Q: What does HSE06 hybrid DFT give for TlCa6La5Ga18O6S36 (space group P1, No. 1)?
A: The mass per unit volume is 3.81 g/cm3.

Q: What does r²SCAN+rVV10 give for AgAl5Te2Se6 (space group C2, No. 5)?
A: The E_form is -0.79 eV atom⁻¹.